First-principles data

amorphous In-Zn oxide (In:Zn = 1:1), O atom (bonded to 2 In and 2 Zn; 3.43 Å from the defect) at an O vacancy (charge +2; the missing O was bonded to 4 In; nearest metals In at 2.3 Å, In at 2.5 Å, In at 2.7 Å, In at 2.8 Å and Zn at 3.1 Å) by r2SCAN meta-GGA (remark: not checked against measurements; a learned potential made the glass; includes a lasting rearrangement of the glass; without the cell's charged background, about 0.2 eV higher per unit of positive charge; with the core hole its sign may differ) -> O 1s binding energy shift without final-state effects, relative to the O average in the defect-free film 0.31 eV, change in the atom's initial-state O 1s binding energy on introducing the defect 0.30 eV
amorphous oxide of In and Ga in the atomic ratio 1:2, O atom (bonded to 1 In and 2 Ga; 3.98 Å from the defect) at an O vacancy with two H 3.5 and 4.1 Å away (charge 0; as two H on metals; the missing O was bonded to 1 In and 2 Ga; the metals nearest to the vacant site are Ga at 2.0 Å, In at 2.0 Å, Ga at 2.3 Å, In at 3.0 Å and In at 3.5 Å) by r2SCAN meta-GGA (remark: not checked against measurements; a learned potential made the glass; with the core hole its sign may differ) -> O 1s binding energy shift without final-state effects, relative to the O average in the defect-free film 0.09 eV, change in the atom's initial-state O 1s binding energy on introducing the defect -0.08 eV
amorphous oxide of In and Ga in the atomic ratio 1:5, O atom (bonded to 3 Ga; 3.19 Å from the defect) at an O vacancy (charge +2; the missing O was bonded to 3 Ga; nearest metals Ga at 1.6 Å, Ga at 2.0 Å, Ga at 2.1 Å, In at 2.9 Å and Ga at 3.6 Å) by r2SCAN meta-GGA (remark: not checked against measurements; a learned potential made the glass; without the cell's charged background, about 0.2 eV higher per unit of positive charge; with the core hole its sign may differ) -> O 1s binding energy shift without final-state effects, relative to the O average in the defect-free film 0.74 eV, change in the atom's initial-state O 1s binding energy on introducing the defect 0.12 eV
amorphous oxide of Ga and Zn in the atomic ratio 2:1, O atom (bonded to 3 Ga; 2.46 Å from the defect) at interstitial H (charge -1; as a hydroxyl; nearest metals Ga at 2.4 Å, Ga at 2.6 Å, Ga at 2.8 Å, Ga at 2.9 Å and Ga at 3.1 Å) by r2SCAN meta-GGA (remark: not checked against measurements; a learned potential made the glass; metals trap two of the electrons; without the cell's charged background, about 0.2 eV higher per unit of positive charge; with the core hole its sign may differ) -> O 1s binding energy shift without final-state effects, relative to the O average in the defect-free film -0.02 eV, change in the atom's initial-state O 1s binding energy on introducing the defect -0.55 eV
amorphous In-Ga-Zn oxide (In:Ga:Zn = 3:2:1), O atom (bonded to 3 In and 1 Ga; 2.75 Å from the defect) at interstitial H (charge -1; as H on metal; nearest metals Ga at 1.6 Å, Ga at 2.9 Å, In at 3.0 Å, Zn at 3.5 Å and Ga at 3.5 Å) by r2SCAN meta-GGA (remark: not checked against measurements; a learned potential made the glass; usually not the lowest form at this charge; without the cell's charged background, about 0.2 eV higher per unit of positive charge; with the core hole its sign may differ) -> O 1s binding energy shift without final-state effects, relative to the O average in the defect-free film -0.23 eV, change in the atom's initial-state O 1s binding energy on introducing the defect -0.41 eV
amorphous In-Zn oxide (In:Zn = 2:1), O atom (bonded to 3 In and 1 Zn; 3.92 Å from the defect) at interstitial H (charge -1; as a hydroxyl; nearest metals In at 2.4 Å, In at 2.7 Å, In at 2.7 Å, In at 3.3 Å and In at 3.4 Å) by r2SCAN meta-GGA (remark: not checked against measurements; a learned potential made the glass; it may ionize in a larger cell; metals trap two of the electrons, and in HSE06 such forms are almost never as stable as charge +1; without the cell's charged background, about 0.2 eV higher per unit of positive charge; with the core hole its sign may differ) -> O 1s binding energy shift without final-state effects, relative to the O average in the defect-free film 0.23 eV, change in the atom's initial-state O 1s binding energy on introducing the defect 0.20 eV
amorphous oxide of In and Ga in the atomic ratio 1:1, O atom (bonded to 2 In and 2 Ga; to 2 In and 1 Ga without the defect; 3.30 Å from the defect) at an O vacancy (charge 0; the missing O was bonded to 1 In and 2 Ga; nearest metals Ga at 1.4 Å, In at 1.9 Å, Ga at 2.2 Å, In at 3.6 Å and Ga at 3.7 Å) by r2SCAN meta-GGA (remark: not checked against measurements; a learned potential made the glass; with the core hole its sign may differ) -> O 1s binding energy shift without final-state effects, relative to the O average in the defect-free film -0.37 eV, change in the atom's initial-state O 1s binding energy on introducing the defect -0.17 eV
amorphous oxide of In and Zn in the atomic ratio 1:5, O atom (bonded to 3 In and 1 Zn; 3.78 Å from the defect) at interstitial H (charge +1; as a hydroxyl; nearest metals Zn at 2.3 Å, Zn at 2.4 Å, In at 2.5 Å, In at 2.7 Å and Zn at 2.9 Å) by r2SCAN meta-GGA (remark: not checked against measurements; a learned potential made the glass; without the cell's charged background, about 0.2 eV higher per unit of positive charge; with the core hole its sign may differ) -> O 1s binding energy shift without final-state effects, relative to the O average in the defect-free film 0.35 eV, change in the atom's initial-state O 1s binding energy on introducing the defect 0.03 eV
amorphous In-Ga-Zn oxide (In:Ga:Zn = 3:1:2), O atom (bonded to 1 In, 1 Ga and 1 Zn; 3.06 Å from the defect) at an O vacancy with one H 2.1 Å away (charge -1; as H on metal; the missing O was bonded to 3 In; the metals nearest to the vacant site are In at 1.8 Å, In at 2.1 Å, In at 2.5 Å, In at 3.7 Å and In at 3.7 Å) by r2SCAN meta-GGA (remark: not checked against measurements; a learned potential made the glass; the structure isn't a minimum in HSE06; it may ionize in a larger cell; metals trap two of the electrons, and in HSE06 such forms are almost never as stable as charge +1; without the cell's charged background, about 0.2 eV higher per unit of positive charge; with the core hole its sign may differ) -> O 1s binding energy shift without final-state effects, relative to the O average in the defect-free film -0.07 eV, change in the atom's initial-state O 1s binding energy on introducing the defect -0.09 eV
low-density non-crystalline InGaZnO<sub>4</sub> (mass density 5.53 g/cm³), O atom (bonded to 1 In and 2 Ga; 3.09 Å from the defect) (the higher in shift of 2 such) at an O vacancy with one H 2.7 Å away (charge -1; as H on metal; the missing O was bonded to 1 Ga and 2 Zn; the metals nearest to the vacant site are Ga at 1.4 Å, Zn at 1.8 Å, Ga at 2.9 Å, Zn at 3.4 Å and Ga at 3.7 Å) by r2SCAN meta-GGA (remark: not checked against measurements; a learned potential made the glass; metals trap two of the electrons, and in HSE06 such forms are almost never as stable as charge +1; without the cell's charged background, about 0.2 eV higher per unit of positive charge; with the core hole its sign may differ) -> O 1s binding energy shift without final-state effects, relative to the O average in the defect-free film 0.05 eV, change in the atom's initial-state O 1s binding energy on introducing the defect -0.42 eV
amorphous Ga-Zn oxide (Ga:Zn = 5:1), O atom (bonded to 3 Ga; 2.74 Å from the defect) at an O vacancy with two H 2.7 and 4.2 Å away (charge +2; as one H on metal and a hydroxyl; the missing O was bonded to 3 Ga; the metals nearest to the vacant site are Ga at 2.0 Å, Ga at 2.1 Å, Ga at 2.4 Å, Ga at 2.8 Å and Ga at 3.4 Å) by r2SCAN meta-GGA (remark: not checked against measurements; a learned potential made the glass; without the cell's charged background, about 0.2 eV higher per unit of positive charge; with the core hole its sign may differ) -> O 1s binding energy shift without final-state effects, relative to the O average in the defect-free film 0.85 eV, change in the atom's initial-state O 1s binding energy on introducing the defect 0.14 eV
amorphous oxide of In and Ga in the atomic ratio 2:1, O atom (neighbours Ga at 1.93 Å (which has 5 O), In at 2.12 Å (6 O), In at 2.23 Å (6 O), In at 2.26 Å (6 O)), sample 3, generated by quenching, no defect introduced by r2SCAN meta-GGA (remark: not checked against measurements; a learned potential made the glass) -> O 1s binding energy shift without final-state effects, relative to the O average in the defect-free film -0.02 eV
amorphous In-Ga-Zn-O (In:Ga:Zn = 2:1:2), O atom (bonded to 2 Ga and 1 Zn; 2.15 Å from the defect) at an O vacancy holding two H (charge +2; as one H on metal and a hydroxyl; the missing O was bonded to 3 In and 1 Zn; nearest metals Zn at 1.9 Å, In at 2.1 Å, In at 2.2 Å, Ga at 3.7 Å and In at 3.8 Å) by r2SCAN meta-GGA (remark: not checked against measurements; a learned potential made the glass; without the cell's charged background, about 0.2 eV higher per unit of positive charge; with the core hole its sign may differ) -> O 1s binding energy shift without final-state effects, relative to the O average in the defect-free film 0.34 eV, change in the atom's initial-state O 1s binding energy on introducing the defect 0.48 eV
amorphous form of Ga<sub>2</sub>O<sub>3</sub>, O atom (bonded to 3 Ga; 2.75 Å from the defect) at an O vacancy (charge +2; the missing O was bonded to 2 Ga; nearest metals Ga at 2.5 Å, Ga at 2.9 Å, Ga at 3.2 Å, Ga at 3.4 Å and Ga at 3.6 Å) by r2SCAN meta-GGA (remark: not checked against measurements; a learned potential made the glass; includes a lasting rearrangement of the glass; without the cell's charged background, about 0.2 eV higher per unit of positive charge; with the core hole its sign may differ) -> O 1s binding energy shift without final-state effects, relative to the O average in the defect-free film 1.01 eV, change in the atom's initial-state O 1s binding energy on introducing the defect 0.56 eV
amorphous In-Ga-Zn-O (In:Ga:Zn = 2:3:1), O atom (bonded to 2 In and 1 Ga; 3.62 Å from the defect) at an O vacancy holding two H (charge 0; as two H on metals; the missing O was bonded to 1 In and 2 Ga; nearest metals In at 1.9 Å, Ga at 2.0 Å, Ga at 2.5 Å, Ga at 3.2 Å and Ga at 3.6 Å) by r2SCAN meta-GGA (remark: not checked against measurements; a learned potential made the glass; includes a lasting rearrangement of the glass; with the core hole its sign may differ) -> O 1s binding energy shift without final-state effects, relative to the O average in the defect-free film 0.00 eV, change in the atom's initial-state O 1s binding energy on introducing the defect 0.03 eV
amorphous In-Ga-Zn-O (In:Ga:Zn = 1:4:1), O atom (bonded to 3 In and 1 Ga; 3.11 Å from the defect) at interstitial H (charge -1; as H on metal; nearest metals In at 1.7 Å, Ga at 2.6 Å, In at 2.7 Å, Ga at 2.8 Å and Zn at 2.8 Å) by r2SCAN meta-GGA (remark: not checked against measurements; a learned potential made the glass; usually not the lowest form at this charge; without the cell's charged background, about 0.2 eV higher per unit of positive charge; with the core hole its sign may differ) -> O 1s binding energy shift without final-state effects, relative to the O average in the defect-free film 0.09 eV, change in the atom's initial-state O 1s binding energy on introducing the defect -0.08 eV
amorphous In-Ga oxide (In:Ga = 3:1), O atom (bonded to 2 In and 1 Ga; to 3 In and 1 Ga without the defect; 3.56 Å from the defect) at an O vacancy holding two H (charge +2; as one H on metal and a hydroxyl; the missing O was bonded to 4 In; nearest metals In at 2.2 Å, In at 2.2 Å, In at 2.2 Å, In at 2.7 Å and In at 3.8 Å) by r2SCAN meta-GGA (remark: not checked against measurements; a learned potential made the glass; without the cell's charged background, about 0.2 eV higher per unit of positive charge; with the core hole its sign may differ) -> O 1s binding energy shift without final-state effects, relative to the O average in the defect-free film 0.03 eV, change in the atom's initial-state O 1s binding energy on introducing the defect 0.27 eV
amorphous form of In<sub>2</sub>O<sub>3</sub>, O atom (bonded to 3 In; 3.74 Å from the defect) at interstitial H (charge +1; as a hydroxyl; nearest metals In at 2.4 Å, In at 2.6 Å, In at 2.7 Å, In at 2.9 Å and In at 3.0 Å) by r2SCAN meta-GGA (remark: not checked against measurements; a learned potential made the glass; without the cell's charged background, about 0.2 eV higher per unit of positive charge; with the core hole its sign may differ) -> O 1s binding energy shift without final-state effects, relative to the O average in the defect-free film 0.12 eV, change in the atom's initial-state O 1s binding energy on introducing the defect 0.20 eV
amorphous In-Ga-Zn oxide (In:Ga:Zn = 4:1:1), O atom (bonded to 3 In and 1 Zn; 2.88 Å from the defect) at an O vacancy holding one H (charge -1; as H on metal; the missing O was bonded to 3 In; nearest metals In at 2.0 Å, In at 2.1 Å, In at 2.3 Å, In at 3.1 Å and In at 3.3 Å) by r2SCAN meta-GGA (remark: not checked against measurements; a learned potential made the glass; metals trap two of the electrons, and in HSE06 such forms are almost never as stable as charge +1; includes a lasting rearrangement of the glass; without the cell's charged background, about 0.2 eV higher per unit of positive charge; with the core hole its sign may differ) -> O 1s binding energy shift without final-state effects, relative to the O average in the defect-free film 0.01 eV, change in the atom's initial-state O 1s binding energy on introducing the defect -0.40 eV
amorphous Ga-Zn oxide (Ga:Zn = 1:5), O atom (bonded to 2 Ga and 1 Zn; to 2 Ga and 2 Zn without the defect; 3.85 Å from the defect) at interstitial H (charge -1; as a hydroxyl; nearest metals Zn at 2.3 Å, Zn at 2.5 Å, Zn at 2.8 Å, Zn at 3.0 Å and Zn at 3.4 Å) by r2SCAN meta-GGA (remark: not checked against measurements; a learned potential made the glass; metals trap two of the electrons, and in HSE06 such forms are almost never as stable as charge +1; includes a lasting rearrangement of the glass; without the cell's charged background, about 0.2 eV higher per unit of positive charge; with the core hole its sign may differ) -> O 1s binding energy shift without final-state effects, relative to the O average in the defect-free film 0.35 eV, change in the atom's initial-state O 1s binding energy on introducing the defect -0.56 eV
amorphous In-Ga-Zn-O (In:Ga:Zn = 5:1:3), O atom (bonded to 3 In and 1 Zn; to 3 In without the defect; 2.98 Å from the defect) at an O vacancy holding one H (charge -1; as H on metal; the missing O was bonded to 2 In and 2 Zn; nearest metals In at 1.6 Å, In at 2.0 Å, Zn at 2.1 Å, Zn at 3.2 Å and Zn at 3.5 Å) by r2SCAN meta-GGA (remark: not checked against measurements; a learned potential made the glass; metals trap two of the electrons, and in HSE06 such forms are almost never as stable as charge +1; without the cell's charged background, about 0.2 eV higher per unit of positive charge; with the core hole its sign may differ) -> O 1s binding energy shift without final-state effects, relative to the O average in the defect-free film 0.22 eV, change in the atom's initial-state O 1s binding energy on introducing the defect 0.45 eV
amorphous In-Ga-Zn oxide (In:Ga:Zn = 10:1:1), O atom (of a hydroxyl; neighbours In at 2.17 Å (which has 6 O), In at 2.27 Å (5 O), Zn at 2.34 Å (5 O); H at 0.986 Å; 0.99 Å from the defect) at interstitial H (charge -1; as a hydroxyl; nearest metals Ga at 2.4 Å, In at 2.6 Å, In at 2.7 Å, In at 2.7 Å and In at 3.2 Å) by r2SCAN meta-GGA (remark: not checked against measurements; a learned potential made the glass; metals trap two of the electrons, and in HSE06 such forms are almost never as stable as charge +1; includes a lasting rearrangement of the glass; without the cell's charged background, about 0.2 eV higher per unit of positive charge; with the core hole its sign may differ) -> O 1s binding energy shift without final-state effects, relative to the O average in the defect-free film 0.45 eV, change in the atom's initial-state O 1s binding energy on introducing the defect 0.70 eV
amorphous In-Ga-Zn-O (In:Ga:Zn = 2:1:3), O atom (bonded to 2 In and 2 Zn; 2.45 Å from the defect) at an O vacancy (charge +2; the missing O was bonded to 3 In and 1 Zn; nearest metals In at 2.3 Å, In at 2.3 Å, In at 2.4 Å, Zn at 2.8 Å and Zn at 3.3 Å) by r2SCAN meta-GGA (remark: not checked against measurements; a learned potential made the glass; without the cell's charged background, about 0.2 eV higher per unit of positive charge; with the core hole its sign may differ) -> O 1s binding energy shift without final-state effects, relative to the O average in the defect-free film 0.20 eV, change in the atom's initial-state O 1s binding energy on introducing the defect 0.20 eV
amorphous In-Ga-Zn-O (In:Ga:Zn = 1:1:4), O atom (bonded to 2 In and 2 Zn; 2.76 Å from the defect) (the lower in shift of 2 such) at an O vacancy holding two H (charge 0; as two H on metals; the missing O was bonded to 2 In and 2 Zn; nearest metals In at 2.0 Å, Zn at 2.1 Å, Zn at 2.2 Å, In at 2.9 Å and Ga at 3.1 Å) by r2SCAN meta-GGA (remark: not checked against measurements; a learned potential made the glass; with the core hole its sign may differ) -> O 1s binding energy shift without final-state effects, relative to the O average in the defect-free film -0.13 eV, change in the atom's initial-state O 1s binding energy on introducing the defect 0.09 eV
amorphous oxide of Ga and Zn in the atomic ratio 1:2, O atom (bonded to 1 Ga and 3 Zn; 3.16 Å from the defect) at an O vacancy with one H 2.6 Å away (charge -1; as H on metal; the missing O was bonded to 4 Zn; the metals nearest to the vacant site are Zn at 1.5 Å, Zn at 1.6 Å, Zn at 1.8 Å, Zn at 2.1 Å and Zn at 3.5 Å) by r2SCAN meta-GGA (remark: not checked against measurements; a learned potential made the glass; metals trap two of the electrons, and in HSE06 such forms are almost never as stable as charge +1; without the cell's charged background, about 0.2 eV higher per unit of positive charge; with the core hole its sign may differ) -> O 1s binding energy shift without final-state effects, relative to the O average in the defect-free film 0.38 eV, change in the atom's initial-state O 1s binding energy on introducing the defect -0.06 eV
amorphous In-Ga-Zn-O (In:Ga:Zn = 2:1:1), O atom (of a hydroxyl; neighbours In at 2.18 Å (which has 5 O), In at 2.30 Å (6 O), In at 2.31 Å (5 O); H at 0.973 Å; 0.97 Å from the defect) at an O vacancy holding two H (charge +2; as one H on metal and a hydroxyl; the missing O was bonded to 1 In, 2 Ga and 1 Zn; nearest metals Ga at 1.7 Å, Zn at 2.0 Å, In at 2.2 Å, Ga at 2.9 Å and In at 3.8 Å) by r2SCAN meta-GGA (remark: not checked against measurements; a learned potential made the glass; without the cell's charged background, about 0.2 eV higher per unit of positive charge; with the core hole its sign may differ) -> O 1s binding energy shift without final-state effects, relative to the O average in the defect-free film 0.97 eV, change in the atom's initial-state O 1s binding energy on introducing the defect 0.85 eV
amorphous oxide of In and Zn in the atomic ratio 1:2, O atom (neighbours Zn at 1.92 Å (which has 3 O), Zn at 1.93 Å (4 O), Zn at 1.97 Å (4 O), Zn at 2.13 Å (5 O); 3.31 Å from the defect) at an O vacancy (charge +2; the missing O was bonded to 1 In and 3 Zn; nearest metals Zn at 2.3 Å, In at 2.4 Å, Zn at 2.8 Å, Zn at 2.9 Å and Zn at 3.0 Å) by r2SCAN meta-GGA (remark: not checked against measurements; a learned potential made the glass; without the cell's charged background, about 0.2 eV higher per unit of positive charge; with the core hole its sign may differ) -> O 1s binding energy shift without final-state effects, relative to the O average in the defect-free film 0.46 eV, change in the atom's initial-state O 1s binding energy on introducing the defect 0.75 eV
amorphous In-Ga-Zn-O (In:Ga:Zn = 1:1:2), O atom (bonded to 2 In, 1 Ga and 1 Zn; 3.97 Å from the defect) at interstitial H (charge +1; as a hydroxyl; nearest metals Zn at 2.3 Å, Zn at 2.4 Å, Ga at 2.8 Å, Zn at 3.1 Å and Ga at 3.2 Å) by r2SCAN meta-GGA (remark: not checked against measurements; a learned potential made the glass; without the cell's charged background, about 0.2 eV higher per unit of positive charge; with the core hole its sign may differ) -> O 1s binding energy shift without final-state effects, relative to the O average in the defect-free film 0.94 eV, change in the atom's initial-state O 1s binding energy on introducing the defect 0.06 eV
amorphous oxide of In and Zn in the atomic ratio 5:1, O atom (neighbours In at 2.01 Å (which has 6 O), In at 2.12 Å (6 O), In at 2.16 Å (5 O); 2.68 Å from the defect) at interstitial H (charge -1; as H on metal; nearest metals In at 1.8 Å, Zn at 1.9 Å, In at 2.8 Å, Zn at 2.9 Å and In at 2.9 Å) by r2SCAN meta-GGA (remark: not checked against measurements; a learned potential made the glass; usually not the lowest form at this charge; without the cell's charged background, about 0.2 eV higher per unit of positive charge; with the core hole its sign may differ) -> O 1s binding energy shift without final-state effects, relative to the O average in the defect-free film -0.58 eV, change in the atom's initial-state O 1s binding energy on introducing the defect -0.68 eV
amorphous In-Ga-Zn-O (In:Ga:Zn = 1:3:2), O atom (bonded to 1 In, 1 Ga and 1 Zn; to 2 In and 2 Zn without the defect; 2.77 Å from the defect) at interstitial H (charge -1; as a hydroxyl; nearest metals Zn at 2.4 Å, Ga at 2.4 Å, In at 2.7 Å, Zn at 2.8 Å and Zn at 2.8 Å) by r2SCAN meta-GGA (remark: not checked against measurements; a learned potential made the glass; metals trap two of the electrons, and in HSE06 such forms are almost never as stable as charge +1; without the cell's charged background, about 0.2 eV higher per unit of positive charge; with the core hole its sign may differ) -> O 1s binding energy shift without final-state effects, relative to the O average in the defect-free film -0.76 eV, change in the atom's initial-state O 1s binding energy on introducing the defect -0.35 eV
amorphous In-Ga-Zn-O (In:Ga:Zn = 3:1:1), O atom (bonded to 1 In, 1 Ga and 1 Zn; 3.93 Å from the defect) at interstitial H (charge -1; as a hydroxyl; nearest metals Ga at 2.4 Å, Zn at 2.5 Å, In at 2.6 Å, In at 2.8 Å and In at 2.9 Å) by r2SCAN meta-GGA (remark: not checked against measurements; a learned potential made the glass; it may ionize in a larger cell; metals trap two of the electrons, and in HSE06 such forms are almost never as stable as charge +1; includes a lasting rearrangement of the glass; without the cell's charged background, about 0.2 eV higher per unit of positive charge; with the core hole its sign may differ) -> O 1s binding energy shift without final-state effects, relative to the O average in the defect-free film -0.11 eV, change in the atom's initial-state O 1s binding energy on introducing the defect 0.10 eV